Simulation summary

## K4CdBi2 in R-3m
PBEsol results
density ρ: 3.562 g/cm^3
average nearest-neighbor distance ⟨d_NN⟩: 3.233 angstrom
a: 6.083 angstrom
unit-cell parameter c: 29.98 angstrom
first-shell ⟨d⟩ at the Bi site: 2.725 angstrom

## Zr5NbC2N4 in Amm2
r²SCAN results
density ρ: 6.527 g/cm^3
average nearest-neighbor distance ⟨d_NN⟩: 2.174 angstrom
a: 6.102 angstrom
cell length b: 9.310 angstrom
unit-cell parameter c: 5.635 angstrom
first-shell ⟨d⟩ at the Zr site: 2.279 angstrom

## Rb2InBiIBr5 in P1
PBEsol results
density ρ: 4.246 g/cm^3
average nearest-neighbor distance ⟨d_NN⟩: 3.015 angstrom
a: 8.053 angstrom
cell length b: 8.229 angstrom
unit-cell parameter c: 8.239 angstrom
mean distance d_avg of the 6 nearest atoms from the Rb site: 3.552 angstrom

## ScSi2NbO8 in I-4m2
r²SCAN results
density ρ: 4.280 g/cm^3
average nearest-neighbor distance ⟨d_NN⟩: 1.698 angstrom
a: 6.496 angstrom
unit-cell parameter c: 5.921 angstrom
mean distance d_avg of the 8 nearest atoms from the Sc site: 2.198 angstrom

## K2AuH5 in I4mm
HSE06 results
density ρ: 3.301 g/cm^3
average nearest-neighbor distance ⟨d_NN⟩: 1.978 angstrom
a: 5.717 angstrom
unit-cell parameter c: 8.625 angstrom
mean distance d_avg of the 10 nearest atoms from the K site: 2.958 angstrom

## ScZrNi4Ga2 in P-6m2
r²SCAN results
density ρ: 7.403 g/cm^3
average nearest-neighbor distance ⟨d_NN⟩: 2.490 angstrom
a: 4.052 angstrom
unit-cell parameter c: 8.053 angstrom
mean distance d_avg of the 8 nearest atoms from the Sc site: 2.707 angstrom

## Hf2TiSnSe8 in C2/m
r2SCAN+D3(BJ) results
density ρ: 6.456 g/cm^3
average nearest-neighbor distance ⟨d_NN⟩: 2.632 angstrom
a: 25.35 angstrom
cell length b: 3.719 angstrom
unit-cell parameter c: 6.511 angstrom
interaxial angle β in the conventional cell: 104.5 deg

## PdIr2Si2 in P-3m1
r²SCAN results
density ρ: 12.58 g/cm^3
average nearest-neighbor distance ⟨d_NN⟩: 2.426 angstrom
a: 4.030 angstrom
unit-cell parameter c: 5.134 angstrom
mean distance d_avg of the 6 nearest atoms from the Pd site: 2.569 angstrom

## Zr3Ti3MnCo2Pd3 in Cmm2
r²SCAN results
density ρ: 8.091 g/cm^3
average nearest-neighbor distance ⟨d_NN⟩: 2.602 angstrom
a: 4.195 angstrom
cell length b: 12.58 angstrom
unit-cell parameter c: 7.071 angstrom
average distance between Co and its 4 nearest neighbours: 2.481 angstrom

## Y3Pd2Ga in P4/mmm
r²SCAN results
density ρ: 6.934 g/cm^3
average nearest-neighbor distance ⟨d_NN⟩: 3.033 angstrom
a: 3.505 angstrom
unit-cell parameter c: 10.71 angstrom
mean distance d_avg of the 14 nearest atoms from the Ga site: 3.284 angstrom

## Mo3N in P6_322
r²SCAN results
density ρ: 9.545 g/cm^3
average nearest-neighbor distance ⟨d_NN⟩: 2.078 angstrom
a: 5.053 angstrom
unit-cell parameter c: 4.749 angstrom
mean distance d_avg of the 2 nearest atoms from the Mo site: 2.078 angstrom

## SnCl2 in C2/m
r2SCAN+rVV10 results
density ρ: 3.882 g/cm^3
average nearest-neighbor distance ⟨d_NN⟩: 2.735 angstrom
a: 12.27 angstrom
cell length b: 4.167 angstrom
unit-cell parameter c: 9.521 angstrom
interaxial angle β in the conventional cell: 91.62 deg
observed: SnCl2 (orthorhombic, Pnma): density 3.95 g/cm³ (298 K)

## Cs2PbClBr5 in I4mm
HSE06 results
density ρ: 4.335 g/cm^3
average nearest-neighbor distance ⟨d_NN⟩: 2.942 angstrom
a: 7.867 angstrom
unit-cell parameter c: 11.24 angstrom
mean distance d_avg of the 6 nearest atoms from the Pb site: 2.676 angstrom

## Cu2InBTe3Se in P1
HSE06 results
density ρ: 6.007 g/cm^3
average nearest-neighbor distance ⟨d_NN⟩: 2.334 angstrom
a: 5.860 angstrom
cell length b: 5.878 angstrom
unit-cell parameter c: 7.033 angstrom
mean nearest-neighbour distance of Se: 2.085 angstrom

## HfTi3Ga2N2 in P3m1
r²SCAN results
density ρ: 7.500 g/cm^3
average nearest-neighbor distance ⟨d_NN⟩: 2.276 angstrom
a: 3.056 angstrom
unit-cell parameter c: 13.40 angstrom
mean distance d_avg of the 3 nearest atoms from the Ti site: 2.091 angstrom

## SiNbC2 in I4_1/amd
r²SCAN results
density ρ: 5.995 g/cm^3
average nearest-neighbor distance ⟨d_NN⟩: 1.994 angstrom
a: 4.389 angstrom
unit-cell parameter c: 8.339 angstrom
mean distance d_avg of the 6 nearest atoms from the Si site: 2.109 angstrom

## ordered MoPtSe3.5Te0.5 in P3m1
r2SCAN+rVV10 results
remark: doubtful: a missing or small moment may come from starting with too little spin, or none
density ρ: 7.887 g/cm^3
average nearest-neighbor distance ⟨d_NN⟩: 2.549 angstrom
a: 3.588 angstrom
unit-cell parameter c: 23.84 angstrom
mean distance d_avg of the 6 nearest atoms from the Mo site: 2.581 angstrom

## Ni2AuIn in P4/mmm
r²SCAN results
density ρ: 12.41 g/cm^3
average nearest-neighbor distance ⟨d_NN⟩: 2.687 angstrom
a: 4.003 angstrom
unit-cell parameter c: 3.584 angstrom
mean distance d_avg of the 12 nearest atoms from the In site: 2.735 angstrom

## NiIn2 in Fm-3m
r²SCAN results
density ρ: 8.174 g/cm^3
average nearest-neighbor distance ⟨d_NN⟩: 2.669 angstrom
a: 6.165 angstrom
mean distance d_avg of the 8 nearest atoms from the Ni site: 2.669 angstrom

## CaCuRuSi2 in I-4m2
r²SCAN results
density ρ: 5.309 g/cm^3
average nearest-neighbor distance ⟨d_NN⟩: 2.525 angstrom
a: 4.017 angstrom
unit-cell parameter c: 10.11 angstrom
mean distance d_avg of the 4 nearest atoms from the Cu site: 2.380 angstrom

## MoSiGe in P3_212
r²SCAN results
density ρ: 7.694 g/cm^3
average nearest-neighbor distance ⟨d_NN⟩: 2.601 angstrom
a: 4.692 angstrom
unit-cell parameter c: 6.678 angstrom
mean distance d_avg of the 10 nearest atoms from the Mo site: 2.669 angstrom

## Au2CuAl in P4/mmm
r²SCAN results
density ρ: 13.24 g/cm^3
average nearest-neighbor distance ⟨d_NN⟩: 2.704 angstrom
a: 4.322 angstrom
unit-cell parameter c: 3.253 angstrom
mean distance d_avg of the 12 nearest atoms from the Au site: 2.822 angstrom

## ordered In0.5Al0.25Ga0.25Te0.75Se0.25 in Cm
HSE06 results
density ρ: 5.226 g/cm^3
average nearest-neighbor distance ⟨d_NN⟩: 2.663 angstrom
a: 6.622 angstrom
cell length b: 12.68 angstrom
unit-cell parameter c: 6.824 angstrom
interaxial angle β in the conventional cell: 119.1 deg

## SrMgZrPt2 in I-4m2
r²SCAN results
density ρ: 8.679 g/cm^3
average nearest-neighbor distance ⟨d_NN⟩: 2.846 angstrom
a: 4.390 angstrom
unit-cell parameter c: 11.78 angstrom
mean distance d_avg of the 4 nearest atoms from the Zr site: 2.710 angstrom

## ordered GeS0.5Te1.5 in Cm
r2SCAN+D3(BJ) results
density ρ: 4.596 g/cm^3
average nearest-neighbor distance ⟨d_NN⟩: 2.424 angstrom
a: 11.57 angstrom
cell length b: 6.392 angstrom
unit-cell parameter c: 6.654 angstrom
interaxial angle β in the conventional cell: 124.7 deg

## RbKAu2C4 in P-4m2
r²SCAN results
density ρ: 4.583 g/cm^3
average nearest-neighbor distance ⟨d_NN⟩: 1.929 angstrom
a: 5.158 angstrom
unit-cell parameter c: 7.715 angstrom
average distance between K and its 8 nearest neighbours: 3.201 angstrom
average distance between Rb and its 8 nearest neighbours: 3.361 angstrom

## infinite-layer SrCuO2 in P4/mmm
r²SCAN results
density ρ: 5.749 g/cm^3
average nearest-neighbor distance ⟨d_NN⟩: 2.121 angstrom
a: 3.916 angstrom
unit-cell parameter c: 3.450 angstrom
mean distance d_avg of the 4 nearest atoms from the Cu site: 1.958 angstrom
observed: a = 3.93, c = 3.43 Å (tetragonal); SrCuO2 (Cmcm): density 5.32 g/cm³ (single crystal, X-ray density)

## Lu3S2 in R-3m
r²SCAN results
density ρ: 8.897 g/cm^3
average nearest-neighbor distance ⟨d_NN⟩: 2.694 angstrom
a: 3.701 angstrom
unit-cell parameter c: 27.80 angstrom
first-shell ⟨d⟩ at the Lu site: 2.702 angstrom

## MgZn2Se3 in Cm
r²SCAN results
density ρ: 4.537 g/cm^3
average nearest-neighbor distance ⟨d_NN⟩: 2.470 angstrom
a: 20.13 angstrom
cell length b: 4.067 angstrom
unit-cell parameter c: 7.058 angstrom
interaxial angle β in the conventional cell: 96.81 deg

## CdZr3N4 in I4/mmm
r²SCAN results
density ρ: 7.422 g/cm^3
average nearest-neighbor distance ⟨d_NN⟩: 2.283 angstrom
a: 4.595 angstrom
unit-cell parameter c: 9.371 angstrom
mean distance d_avg of the 6 nearest atoms from the Cd site: 2.341 angstrom

## K3BrCl2F6 in C2/m
PBEsol results
density ρ: 2.336 g/cm^3
average nearest-neighbor distance ⟨d_NN⟩: 2.093 angstrom
a: 7.497 angstrom
cell length b: 12.92 angstrom
unit-cell parameter c: 5.786 angstrom
interaxial angle β in the conventional cell: 104.2 deg

## In2SnS in R-3m
r²SCAN results
density ρ: 6.244 g/cm^3
average nearest-neighbor distance ⟨d_NN⟩: 2.894 angstrom
a: 3.942 angstrom
unit-cell parameter c: 22.55 angstrom
mean distance d_avg of the 6 nearest atoms from the Sn site: 3.079 angstrom